Computed values

| Compound | Space group | System | Theory | Remark | Result |
|---|---|---|---|---|---|
| β-Si3N4 | - | niobium replacing silicon (Nb_Si), charge 0, spin 1/2, about Cs symmetry, nucleus: Nb with 5 N at 1.94 to 2.76 Å, part of the defect and with the most spin | DD-PBE0 on HSE06 geometries | not checked against measurements | ⁹³Nb quadrupolar coupling constant (C_Q) -59.3 MHz |
| the aqueous cleavage of the Ti-O bond of Ti(OSiH3)2(OH)-OSiH3 (a cluster model of a silicate of Ti) by HCl | - | 3 further explicit waters, etchant at 1 mol/L, its parts already together, a path on which the metal first binds the new group | PBE0-D3(BJ)/SMD//B3LYP-D4 | this method missed its lab check; the metal has fewer neighbors than in many solids, so may react far more easily than its film; the metal may hold too few waters; ωB97M-V's barriers on metals are below measured ones; forms with a further bridge, which can be much lower, were left out | activation free energy at 25 °C (largest rise from the reactants or any earlier minimum, on or off the pathway) 48.6 kJ mol⁻¹; per-bond log10 TST rate (rate in s⁻¹) for 1 M preassociated etchant at T = 25 °C 4.3 |
| O in the Σ = 5 (210) symmetric tilt boundary of fcc Al, tilt axis [001] | - | at interstitial sites, 5.61 atoms nm⁻² of solute | PBEsol + Landauer transport | the same calculation in r2SCAN missed its lab check on pure metals' clean boundaries; the solute changed the boundary's structure; may not be converged | solute-induced increase in specific grain boundary resistance 0.311 fΩ m²; areal resistance 0.697 fΩ m²; mean electron reflection probability 51.0 %; Landauer conductance per unit cross-sectional area 0.7316 ×10¹⁵ S/m² |
| α-quartz SiO2 | P3221 | boron–zirconium defect pair (B_Si–Zr_Si), lowest-energy configuration for each charge state | r2SCAN | not checked against measurements | V_rel (q = -1, E_F = VBM) 9.4 Å³; relaxation volume in charge state -1 with the Fermi level at the conduction band minimum -5.5 Å³; dE_f/dε_∥ ((001) biaxial strain, tension positive, charge state -1, E_F = E_VBM) -53 meV/%; strain sensitivity of the defect formation energy under [100] uniaxial tensile stress, signed minimum over orientations (q = -1, Fermi level at VBM) -64 meV/%; strain coefficient of the formation energy (tension positive) for uniaxial loading along [100] with free lateral relaxation, most positive over orientations, charge -1, Fermi level at E_V 42 meV/% |
| wurtzite GaN | P63mc | cadmium–sulfur defect pair (Cd_Ga–S_N), charge +1, spin 1/2, about C1 symmetry, nucleus: Ga with 4 N at 1.92 to 1.96 Å, 5.21 Å from the atom with the most spin | DD-PBE0 on HSE06 geometries | the isotropic part lacks core polarization | isotropic hf interaction constant a of ⁶⁹Ga -30.2 MHz; b(⁶⁹Ga) (axial hf term, A∥ = a + 2b) 3.07 MHz |
| hydroxylated hexagonal La2O3(0001), with 10.0 OH per nm² | - | C atom (in C3H9Si; bonded to 3 H and Si; one of 3 alike) of reacted SiMe3Cl (split into C3H9Si (on O) and Cl (on La)), coverage 0.83 per nm² | r2SCAN ΔSCF on r2SCAN+rVV10 geometries | its lab check passed, but had no case like this; one of several forms of this termination; the surface is metastable, as it has a lower form; other products may be lower; a little less sure, as it converged slowly | C 1s BE (vs. E_vac of the adsorbate-free surface, one-point calibration to experiment) 287.84 eV |
| CH3CH2OH adsorbed on Mo(110) precovered with 2.3 (EtCp) per nm² | - | 1.75 nm² cell | r2SCAN+rVV10//rev-vdW-DF2 | the same calculation in rev-vdW-DF2 missed its lab check on clean surfaces; the clean surface's cell may differ in width; it binds differently on the clean surface | shift in adsorption energy vs. the clean surface (positive if weaker) 0.52 eV |
| a-InGaO (In:Ga = 2:1) | - | In atom (with a share of the trapped electrons; neighbours O at 2.05, 2.13, 2.14 and 2.35 Å; nearest metal Ga at 3.27 Å; 1.92 Å from the defect) at an O vacancy (charge 0; the missing O was bonded to 2 In and 1 Ga; nearest metals In at 1.9 Å, In at 2.1 Å, Ga at 2.2 Å, In at 3.6 Å and In at 3.6 Å) | r2SCAN | such values missed their lab check, which had only other elements; a learned potential made the glass; it may ionize in a larger cell | C_Q (e²qQ/h) of ¹¹⁵In -103 MHz; electric field gradient asymmetry parameter 0.41 |
| hydroxylated monoclinic-phase HfO2(-111) slab with 2.3 on-top OH, 2.3 bridging OH and 2.3 H2O per nm² | - | reaction O-H* + Ta(NMe2)5 → O-Ta(NMe2)4* + HNMe2 (first ligand exchange), surface supercell of 1.31 nm² | r2SCAN+rVV10 | - | d(H–N) at the TS (bond formed) 1.52 Å; d(Ta–O) at the TS (bond formed) 2.29 Å; transition-state interatomic distance of the O–H bond broken in the reaction 1.08 Å; transition-state interatomic distance of the Ta–N bond broken in the reaction 2.18 Å; lower bound on the imaginary frequency of the transition state 102 1/cm |
| the transition state of the gas-phase oxidative addition Ru(CH2CHCHCH2)(CO)2 + H2O → RuH(CH2CHCHCH2)(OH)(CO)2 | - | singlet path | ωB97X-D3(BJ) | - | imaginary frequency ν‡ (absolute value) 1100 1/cm; total Hirshfeld charge of the reactant 1 fragment 0.22 e |
| amorphous In-Ga-Zn-O (In:Ga:Zn = 2:3:1) | - | O atom (bonded to 1 In, 2 Ga and 1 Zn at 1.88 to 2.22 Å), quenched structure 3, no defects | HSE06 on r2SCAN geometries | such values missed their lab check; a learned potential made the glass | oxygen-17 quadrupolar coupling C_Q -2.13 MHz |
| Li_Ta in a-Ni50Ta50 | - | mean across local environments, one per site | RPBE on r2SCAN geometries | not checked against measurements; a learned potential made the glass; only 2 sites gave a value | ΔE_sub, reference: bulk Li, bulk Ta 0.56 eV |
| aqueous [Au(C3H3N2)2]⁻ ion | - | linear, singlet, ligand bound by 2 ring N; ligand, in any protonation state: pyrazole | ωB97M-V/SMD//B3LYP-D4 with no outer waters | - | q_IAO(Au) 0.43 e; mean intrinsic atomic orbital charge per pyrazole ligand -0.72 e |
| Cu(vtms) adsorbed on Al/Cu-terminated η2-CuAl(001) (axes b < c < a) | - | vtms: vinyltrimethylsilane, SiC5H12 | rev-vdW-DF2 | this method missed its lab check | formation energy taking Cu(s), CH4(g), SiH4(g) and H2(g) as the reference states 2.15 eV |
| thermal ALD of Mo5Si3 from molybdocene dihydride with subsequent SiH3Cl doses, on the (110) face of Mo5Si3 terminated by Si | - | doses: 10 Pa for 2 s then 100 Pa for 10 s, with 5 s purges | a mean-field microkinetic model on rev-vdW-DF2 (worse than guessing on published processes) | this model missed its lab check; the model has no sink for the precursor's carbon, so any that stays limits growth; no growth of Mo5Si3, with solid SiC favoured; that may be false, as this functional puts deposition too far uphill | net Mo deposition per ALD cycle at 300 °C 0.00 atoms/nm²; net Si deposition per ALD cycle at 300 °C 0.00 atoms/nm²; net Mo deposition per ALD cycle at 400 °C 0.00 atoms/nm²; net Si deposition per ALD cycle at 400 °C 0.00 atoms/nm² |
| beta-Ga2O3 | - | arsenic replacing gallium (As_Ga), 4-coordinate Ga site, mean Ga–O bond length 1.84 Å, spin-only moments 0 μB (charge +2) and 1 μB (charge +1) | DD-r2SCAN | one charge is never the lowest (negative U); the host also self-traps holes; such values missed their lab check | vertical emission energy for radiative hole capture at charge state +1 2.00 eV |
| gas-phase ligand exchange between WH2Cl3 and BH3 to form WH3Cl2 and BH2Cl | - | - | collision-limit rate theory on ωB97M-V//ωB97X-D3(BJ) | not checked against measurements; no saddle was found, and the real rate may be far lower; a structure keeps a stray imaginary mode; strong spin-orbit coupling is left out | log10 per-collision reaction probability (upper bound, 100 °C, high-pressure limit) -0.5; log10 per-collision reaction probability (upper bound, 200 °C, high-pressure limit) -0.4; log10 per-collision reaction probability (upper bound, 300 °C, high-pressure limit) -0.4; log10 per-collision reaction probability (upper bound, 400 °C, high-pressure limit) -0.3 |
| the aqueous cleavage of the Ge-Ge bond of Ge(OGeH3)2(GeH3)-GeH3 (a cluster model of germanium under its native oxide) by HF2⁻ | - | 3 further explicit waters, etchant at 1 mol/L, direct path with no adduct | ωB97M-V/SMD//B3LYP-D4 | this method missed its lab check; in ωB97M-V/SMD it lies below a neighboring minimum, so is no barrier from that side | ΔG‡ for H transfer via TS3 measured from the separated reactants at 25 °C 103.6 kJ mol⁻¹ |
| the aqueous cleavage of the Ti-N bond of TiF3-NH2 (a cluster model of the oxidised surface of a nitride of Ti) by acid hydrolysis with H3O⁺ | - | 3 further explicit waters, etchant at 1 mol/L, hydrolysis | r2SCAN-D4/SMD//B3LYP-D4 | this method missed its lab check; includes the metal's uptake of water; the metal may hold too few waters | reactant-complex free energy at 25 °C, referenced to the free reactants -93.8 kJ mol⁻¹; G(TS) − ΣG(isolated reactants) for Ti–N bond cleavage at 25 °C -29.4 kJ mol⁻¹; Gibbs free energy of the product complex relative to the separated reactants at 25 °C -126.5 kJ mol⁻¹ |
| a-GaZnO (Ga:Zn = 1:5) | - | Zn atom (bonded to 4 O; 3.88 Å from the defect) at an O vacancy (charge +2; the missing O was bonded to 4 Zn; nearest metals Zn at 2.3 Å, Zn at 2.4 Å, Zn at 2.6 Å, Zn at 3.3 Å and Zn at 3.4 Å) | HSE06 on r2SCAN geometries | such values missed their lab check; a learned potential made the glass | ⁶⁷Zn quadrupole coupling C_Q (eQV_zz/h) -23.8 MHz |
| rhombohedral LaAlO3 | - | nickel replacing aluminum (Ni_Al), charge +1, atom: O with 1 Ni at 1.88 Å, 1 Al at 1.98 Å and 4 La at 2.50 to 2.90 Å, 1.9 Å from the defect | r2SCAN ΔSCF | such values missed their lab check | initial-state O 1s binding-energy shift with respect to the pristine crystal 0.88 eV |
| diamond-cubic Ge | - | phosphorus–vacancy defect pair (P_Ge–V_Ge), lowest-energy configuration for each charge state | HSE06 | - | lowest principal elastic dipole moment at charge -2 and E_F = E_v (positive sign: defect expands the lattice) -16.6 eV; P_2 (principal elastic dipole components ordered P_1 ≤ P_2 ≤ P_3, positive = expansive), q = -2, E_F = E_VBM -8.0 eV; largest eigenvalue of the defect force-dipole tensor at charge -2, with the Fermi level at the valence band edge (positive when the defect expands the lattice) -3.4 eV |
| amorphous In-Ga-Zn-O (In:Ga:Zn = 1:2:1) | - | O atom (bonded to 1 In and 2 Ga; 3.05 Å from the defect) at an O vacancy (charge +2; the missing O was bonded to 2 In and 1 Ga; nearest metals Ga at 2.4 Å, In at 2.4 Å, In at 2.4 Å, Zn at 3.0 Å and In at 3.6 Å) | LAK on r2SCAN geometries | such values missed their lab check; a learned potential made the glass | oxygen-17 quadrupolar coupling C_Q 5.58 MHz |
| bixbyite In2O3 | - | aluminum–tungsten defect pair (Al_In–W_In), charge +3, C1 symmetry, further mode above the host's phonon bands: the 3rd highest of 3, largest on an O with 1 W, 3 In and 5 O as neighbours | r2SCAN | - | harmonic wavenumber 650 1/cm |
| amorphous In-Ga oxide (In:Ga = 1:2) | - | O vacancy holding one H (charge 0; as H on metal; the missing O was bonded to 3 Ga; nearest metals Ga at 1.6 Å, Ga at 2.2 Å, Ga at 2.6 Å, Ga at 2.8 Å and Ga at 3.1 Å) | HSE06 | not checked against measurements; a learned potential made the glass; a separate and much higher structure than the next lower charge's | energy measured from the midpoint of the two neighbouring charge states' energies (never thermodynamically stable if positive) 1.79 eV |
| near-interface C dangling bond with three Si back-bonds at SiO2/4H-SiC(1-100) | - | 1.2 Å into the 4H-SiC from interface 2, total charge 0, reaction: C• + H2 → C-H + H | r2SCAN+rVV10 | one path at one site in one model; the same calculation in HSE06 missed its lab check | activation barrier in the forward direction 0.71 eV; reverse barrier 0.49 eV; E_FS − E_IS 0.23 eV |
| 3C-SiC (F-43m) with Se on 3.12% of the C sites (1.5×10²¹ cm⁻³) | - | periodic array of neutral dopants, at the undoped r2SCAN lattice, no spin-orbit coupling | HSE06 on r2SCAN geometries | not checked against measurements | n/N_D 2; calculated band gap E_g of the undoped host 2.223 eV |
| amorphous InGaZnO4 surface with 6.9 OH groups per nm² | - | band of the symmetric Si-H stretch of SiH2 bonded to two O (one mode per cell) at the reacting site after the step O-SiH3* + H2O → O-SiH2(OH)* + H2 (earlier: SiH3(NiPr2) binds at O-H and loses NiPr2 as HNiPr2), simulation cell of 1.2 nm² | rev-vdW-DF2 | such values missed their lab check in r2SCAN+rVV10; one small patch, and a learned potential made the glass; the product may have lower forms | harmonic wavenumber 2091 1/cm |
| HF2⁻-mediated Ge–O bond scission in the SiGe model cluster GeH(SiH3)2-OH in water | - | 3 additional explicit H₂O, etchant at 1 mol L⁻¹, associative reaction path | r2SCAN-D4/SMD//B3LYP-D4 | this method missed its lab check | Gibbs free energy barrier at 25 °C (largest rise from the reactants or any preceding minimum) 46.4 kJ mol⁻¹; lg(k/s⁻¹) per bond from Eyring theory at 25 °C and c(etchant) = 1 mol/L 4.7 |
| single CuInP2S6-type layer of CuBiP2S6 | - | uniform polarization reversal at fixed lattice, starting with the dipole pointing up, s is the path length over all atoms | r2SCAN+rVV10 | not checked against measurements | out-of-plane displacement of the mobile cation from the layer midplane, positive upward, at s = 0.3 Å 1.11 Å; out-of-plane displacement of the mobile cation from the layer midplane, positive upward, at s = 0.69 Å 0.78 Å; out-of-plane displacement of the mobile cation from the layer midplane, positive upward, at s = 0.99 Å 0.55 Å; out-of-plane displacement of the mobile cation from the layer midplane, positive upward, at s = 1.39 Å 0.33 Å; out-of-plane displacement of the mobile cation from the layer midplane, positive upward, at s = 1.73 Å 0.18 Å; out-of-plane displacement of the mobile cation from the layer midplane, positive upward, at s = 2.01 Å 0.00 Å |
| wurtzite AlN | - | carbon–oxygen defect pair (C_N–O_N), charge +1, spin 1/2, about C1 symmetry, nucleus: Al with 3 N at 1.87 to 1.91 Å and 1 C at 1.95 Å, 1.95 Å from the atom with the most spin | DD-PBE0 on HSE06 geometries | - | ²⁷Al C_Q 3.66 MHz; Voronoi spin population of the atom 0.027 electrons |
| polar o-phase (Pca21) Hf0.5Zr0.5O2 (011) film with 12 layers of metal ions and vacuum on both sides | - | P along c, Hf and Zr ordered on alternate planes, 1×2 in-plane supercell, transfer of 1 O²⁻ per 75 Å² from the negative side to the positive side | LDA on r2SCAN+rVV10 geometries | not checked against measurements; the bare film is only metastable | reaction energy per pair of charges placed on the surfaces, relative to the clean slab (negative if favourable) -3.495 eV |